Computed values

With LDA, we obtain for α-W a calculated band gap of 0.00 eV. As measured, it has a band gap of 0 eV (a metal, no gap).

With RPBE, we obtain for Ta3NbV2N6 (P3) a volume of 11.1 Å³ per atom.

With PBE, we obtain for a Bi atom occupying a Si lattice site (BiSi) in fluorite-type CoSi2 (on 1 of 16 sublattice sites) a density of states within about 0.4 eV of the Fermi level of 0.319 states/eV per atom.

Calculations on a body-centered cubic Mo(001) slab (slab thickness = 6.3 Å) with LDA (remark: doubtful: it includes the strain energy of another functional's geometry) yield a surface energy of 3.66 J/m². As measured, Mo (Im-3m) has a mean surface energy of 1.96 J/m² (at melting point).

Calculations on a neutral Zr-site vacancy (VZr) in monoclinic ZrO2 (P2_1/c) (24-atom supercell) with PBE yield a net spin moment of the cell of 0.004 μB and a largest spin moment on one atom of 0.003 μB.

Calculations on neutral antisite Se on the Sn sublattice (SeSn) (site 4 of 4) in ordered SnS1.75Se0.25 (P1) (24-atom supercell) with HSE06@PBE yield a calculated widest gap near the Fermi level of 1.481 eV and a calculated gap between filled and empty levels of 1.481 eV.

Calculations on Si substituting for Ga (site 1 of 5) in Ga5N2PAs2 (Cm) (10% Si) with PBE yield a lattice constant a of 18.99 Å, a lattice constant b of 3.731 Å, a lattice constant c of 5.177 Å, a mean distance from the doped site to its nearest neighbour of 1.779 Å and a change in volume per atom of -0.297 %.

With SevenNet-l3i5 (machine-learned potential), we obtain for a NbSiC2(10-10) slab (P6_3mc) (slab thickness = 8.3 Å) a surface energy of 1.54 J/m².

Calculations on an ordered Ga0.5Al0.5P(11-20) slab (P3m1) (slab thickness = 5.8 Å) with HSE06@PBE yield an electron affinity of 4.34 eV.

Calculations on a LaNiBN(100) slab (P4/nmm) (slab thickness = 5.6 Å) with PBE yield a mean distance to the nearest neighbour of 1.840 Å, a distance between the film's outermost nuclei of 3.663 Å and a shortest distance between two atoms of 1.373 Å.

With PBEsol, we obtain for a Ti atom occupying a Ta lattice site (TiTa) in LiNbO3-type LiTaO3 (on 1 of 8 sublattice sites) a lattice constant a of 5.134 Å, a lattice constant c of 13.77 Å, a mean distance from the doped site to its 6 nearest neighbours of 1.969 Å and a change in volume per atom of -0.470 %.

With PET-OMAD-S (machine-learned potential), we obtain for ordered Sn0.5Si2.5C (Cm) a bulk modulus of 112 GPa.

Calculations on a sheet of InBr3 (C2/m) (1 layer) with PBEsol+D3 (remark: doubtful: it includes the strain energy of another functional's geometry) yield a cleavage energy of 0.19 J/m².

Calculations on SeS5 (C2) with PBE+D3(BJ) yield a density of 2.774 g/cm³, a mean distance to the nearest neighbour of 2.105 Å, a lattice constant a of 11.79 Å, a lattice constant b of 4.178 Å, a lattice constant c of 7.576 Å and a β of the conventional cell of 129.9 °.

With r2SCAN, we obtain for PbSnTe2 (P4/mmm) a calculated smallest direct gap of 0.223 eV.

With LDA, we obtain for a MnFePtCo(110) slab (P4mm) (slab thickness = 8.2 Å) a magnetic moment of 2.17 μB per atom.

With HSE06, we obtain for ordered In0.5Ga0.5Sb0.5P0.5 (Cm) a calculated band gap of 1.15 eV.

Calculations on an InGaAlN3(100) slab (P2_1) (slab thickness = 9.8 Å) with r2SCAN+D4 yield a calculated smallest direct gap of 1.706 eV.

Calculations on a Zr atom occupying a Hf lattice site (ZrHf) (next to 1 C and 5 N) in Hf4CN3 (C2/m) (25% Zr-doped) with AM05 yield a density of states within about 0.4 eV of the Fermi level of 0.271 states/eV per atom.

Calculations on a CaCl2(111) slab (Fm-3m) (slab thickness = 7.6 Å) with r2SCAN yield an ionization energy of 7.68 eV.

With optB88-vdW, we obtain for ZrTa2C3 (P-3m1) a density of states within about 0.4 eV of the Fermi level of 0.291 states/eV per atom.

Calculations on a N atom occupying a C lattice site (NC) (next to 4 Si) in WSiC2 (P3m1) (on 1 of 16 sublattice sites) with PBEsol yield a substitution energy of -1.65 eV.

Calculations on a sheet of BiSbSe2Te (C2/m) (2 layers) with PBE0@PBE yield an ionization energy of 5.77 eV.

With RPBE, we obtain for a CoAuSe4(010) slab (P2_1/c) (slab thickness = 9.0 Å) a work function of 4.85 eV.

Calculations on an ordered W0.5Mo0.5GeSi(010) slab (Amm2) (slab thickness = 7.0 Å) with PBE (remark: doubtful) yield a density of states within about 0.2 eV of the Fermi level of 0.689 states/eV per atom.

Calculations on a 2D slab of BN (Fmm2) (number of layers: 5) with LDA yield a hole mass (harmonic mean over directions) of 0.902 m_e.

With PET-OMAD-S (machine-learned potential), we obtain for full-Heusler Ru2TiSn a volume of 15.0 Å³ per atom.

Calculations on an InAl2PAs2(100) slab (Imm2) (slab thickness = 4.1 Å) with PBE yield a mean distance to the nearest neighbour of 2.404 Å, a distance between the film's outermost nuclei of 3.310 Å and a shortest distance between two atoms of 2.307 Å.

Calculations on a MgSnCS(11-20) slab (R3m) (slab thickness = 5.7 Å) with MACE-MPA-0 (machine-learned potential) yield a surface energy of -0.21 J/m².

With HSE06@PBE, we obtain for a MgCdZnO3(010) slab (Cm) (slab thickness = 6.6 Å) an electron affinity of 4.06 eV.

With HSE06@PBE, we obtain for ilmenite-type NaNbO3 (R-3) a calculated band gap of 6.05 eV. Measurements on NaNbO3 (orthorhombic perovskite, Pbcm) find a band gap of 3.45 eV.

Calculations on MgGeSn2O6 (R3) with PBEsol+U yield a hole mass (harmonic mean over directions) of 1.890 m_e.